{"compound": "La2ScPt4Ga3", "space_group": "P-4m2", "method": "r²SCAN+SOC", "mean density of states in a window of roughly ±0.4 eV centred on EF [states/eV per atom]": 0.629}
{"compound": "4H(a)-TaSe2", "system": "substitutional oxygen impurity at the selenium site (site 3 of 4), 3.12% O", "method": "rVV10", "mean density of states in a window of roughly ±0.4 eV centred on EF [states/eV per atom]": 0.667}
{"compound": "NbW3S8", "space_group": "Pm", "method": "DFT-LDA", "mean density of states in a window of roughly ±0.4 eV centred on EF [states/eV per atom]": 0.290}
{"compound": "rutile RuO2", "system": "substitutional palladium impurity at the ruthenium site, 1 in 8", "method": "GGA-PBEsol", "mean density of states in a window of roughly ±0.4 eV centred on EF [states/eV per atom]": 0.581}
{"compound": "BaNbAs", "space_group": "P4/nmm", "method": "MS-PBEl", "mean density of states in a window of roughly ±0.4 eV centred on EF [states/eV per atom]": 0.436}
{"compound": "Sr2TiOsO6", "space_group": "Fm-3m", "system": "substitutional nitrogen impurity at the oxygen site, 1 in 18", "method": "HISS", "remark": "doubtful: the cells may be in different spin or electronic states, so their differences needn't come from the stated change", "mean density of states in a window of roughly ±0.4 eV centred on EF [states/eV per atom]": 0.090}
{"compound": "SnHf2MoS8", "space_group": "C2/m", "system": "neutral lithium interstitial, 24-atom cell", "method": "GGA-PBEsol", "mean density of states in a window of roughly ±0.4 eV centred on EF [states/eV per atom]": 0.366}
{"compound": "In2CuCl2Br2", "space_group": "I4/mmm", "method": "GGA-PBEsol", "mean density of states in a window of roughly ±0.4 eV centred on EF [states/eV per atom]": 0.474}
{"compound": "Ti4CoPt3Si4", "space_group": "Pm", "system": "neutral titanium-on-platinum antisite (site 3 of 3), 24-atom cell", "method": "r²SCAN+SOC", "mean density of states in a window of roughly ±0.4 eV centred on EF [states/eV per atom]": 0.590}
{"compound": "Co5InRhNi", "space_group": "Pm", "method": "HSE", "mean density of states in a window of roughly ±0.4 eV centred on EF [states/eV per atom]": 0.300, "spin polarization near EF [%]": -21.87, "largest atomic spin magnetic moment [Bohr magnetons]": 2.222}
{"compound": "EuZn2Sn2", "space_group": "P4/nmm", "system": "neutral Sn vacancy (5-fold site), 30-atom cell", "method": "r²SCAN", "mean density of states in a window of roughly ±0.4 eV centred on EF [states/eV per atom]": 0.945, "spin polarization near EF [%]": 71.50, "M_tot per cell [Bohr magnetons]": 41.85, "largest atomic spin magnetic moment [Bohr magnetons]": 6.948}
{"compound": "L21 MnCo2Al", "system": "substitutional cadmium impurity at the aluminum site, 1 in 8", "method": "r²SCAN+rVV10", "mean density of states in a window of roughly ±0.4 eV centred on EF [states/eV per atom]": 0.716, "spin polarization near EF [%]": 1.17, "M_tot per cell [Bohr magnetons]": 36.89, "largest atomic spin magnetic moment [Bohr magnetons]": 3.065}
{"compound": "LaYRu2Si2", "space_group": "P4mm", "method": "rMS-RPBEl", "mean density of states in a window of roughly ±0.4 eV centred on EF [states/eV per atom]": 0.628}
{"compound": "La2YO3", "space_group": "P-3m1", "system": "neutral missing yttrium atom, 24-atom cell", "method": "BEEF-vdW", "mean density of states in a window of roughly ±0.4 eV centred on EF [states/eV per atom]": 0.410}
{"compound": "Ti5V3Al2N6", "space_group": "P3m1", "system": "substitutional hafnium impurity at the titanium site (site 3 of 5), 5% Hf", "method": "HSE", "remark": "doubtful: differences from other cells or methods may come from unequal k-meshes, smearings or other settings", "mean density of states in a window of roughly ±0.4 eV centred on EF [states/eV per atom]": 0.340}
{"compound": "TiCoNi2Si2", "space_group": "P2_1/m", "system": "neutral missing nickel atom (4-fold site), 24-atom cell", "method": "AM05", "mean density of states in a window of roughly ±0.4 eV centred on EF [states/eV per atom]": 0.692}
{"compound": "TaNb2Si4Ge2", "space_group": "P1", "method": "r²SCAN", "mean density of states in a window of roughly ±0.4 eV centred on EF [states/eV per atom]": 0.295, "Voigt–Reuss–Hill shear modulus [GPa]": 140.9, "Young's modulus E in the Hill approximation [GPa]": 334.2, "TaNb2Ge6–TaNb2Si6 mixing energy (C222 endmembers as reference) [meV/atom]": 20.21, "ν_VRH": 0.186, "aggregate compressional wave velocity VP [km s⁻¹]": 6.905}
{"compound": "Zr2CuSi4", "space_group": "Cmcm", "system": "substitutional hafnium impurity at the zirconium site (10-fold site), 25% Hf", "method": "MS-B86bl", "mean density of states in a window of roughly ±0.4 eV centred on EF [states/eV per atom]": 0.265}
{"compound": "Ti", "space_group": "P6/mmm", "system": "substitutional gallium dopant (11-fold site), 1 in 36", "method": "mBEEF", "mean density of states in a window of roughly ±0.4 eV centred on EF [states/eV per atom]": 1.058}
{"compound": "L12 YPd3", "space_group": "Pm-3m", "system": "neutral Pd vacancy, 32-atom cell", "method": "HISS", "mean density of states in a window of roughly ±0.4 eV centred on EF [states/eV per atom]": 0.237}
{"compound": "Pd6Ag5Sn", "space_group": "P2/m", "system": "neutral Pd-on-Ag antisite (next to 2 Ag, 8 Pd and 2 Sn), 24-atom cell", "method": "HISS", "mean density of states in a window of roughly ±0.4 eV centred on EF [states/eV per atom]": 0.205}
{"compound": "Sn3Si11", "space_group": "I-4m2", "method": "GGA-PBEsol", "mean density of states in a window of roughly ±0.4 eV centred on EF [states/eV per atom]": 0.071}
{"compound": "Ti4Ga3", "space_group": "Cmmm", "method": "HSE", "mean density of states in a window of roughly ±0.4 eV centred on EF [states/eV per atom]": 0.350}
{"compound": "Ta2Nb2TiC5", "space_group": "R3m", "system": "neutral tantalum-on-niobium antisite (site 1 of 2), 40-atom cell", "method": "r²SCAN+rVV10+SOC", "mean density of states in a window of roughly ±0.4 eV centred on EF [states/eV per atom]": 0.313}
{"compound": "Sr2Au6Ga3", "space_group": "R-3c", "system": "Al substituting for Ga, 1 in 12", "method": "GGA-PBEsol", "mean density of states in a window of roughly ±0.4 eV centred on EF [states/eV per atom]": 0.344}
{"compound": "orthorhombic La2CoO4", "space_group": "Cmce", "system": "neutral missing cobalt atom, 28-atom cell", "method": "HSE", "mean density of states in a window of roughly ±0.4 eV centred on EF [states/eV per atom]": 0.000, "M_tot per cell [Bohr magnetons]": 7, "largest atomic spin magnetic moment [Bohr magnetons]": 2.604}
{"compound": "Hf6Fe2CoN6", "space_group": "Fmmm", "method": "r²SCAN", "mean density of states in a window of roughly ±0.4 eV centred on EF [states/eV per atom]": 0.332, "spin polarization near EF [%]": -19.88, "largest atomic spin magnetic moment [Bohr magnetons]": 1.609, "Hf2CoN2–Hf2FeN2 mixing energy (I4/mmm endmembers as reference) [meV/atom]": 4.052}
{"compound": "Rh5NiS8", "space_group": "I-4m2", "system": "neutral nickel-on-sulfur antisite (next to 1 Ni and 3 Rh), 28-atom cell", "method": "r²SCAN", "mean density of states in a window of roughly ±0.4 eV centred on EF [states/eV per atom]": 0.655}
{"compound": "Ca5Ge3", "space_group": "I4/mcm", "system": "neutral helium interstitial, 32-atom cell", "method": "OFR2", "remark": "doubtful: the average over energy may be far from the value at the Fermi level itself, and can even change the other way", "mean density of states in a window of roughly ±0.4 eV centred on EF [states/eV per atom]": 0.454}
{"compound": "L11 PdAg", "method": "r²SCAN", "mean density of states in a window of roughly ±0.4 eV centred on EF [states/eV per atom]": 0.431}
{"compound": "Ir3Rh15Al16Ga2", "space_group": "P1", "system": "middle pair", "method": "GGA-PBEsol", "mean density of states in a window of roughly ±0.4 eV centred on EF [states/eV per atom]": 0.354, "pair interaction energy (negative = attractive) [eV]": -0.034}
{"compound": "Zr2AlFe7Au2", "space_group": "P2_1", "system": "middle pair", "method": "GGA-PBEsol", "mean density of states in a window of roughly ±0.4 eV centred on EF [states/eV per atom]": 0.862, "spin polarization near EF [%]": -29.03, "M_tot per cell [Bohr magnetons]": 24.11, "largest atomic spin magnetic moment [Bohr magnetons]": 2.014, "pair interaction energy (negative = attractive) [eV]": 0.010}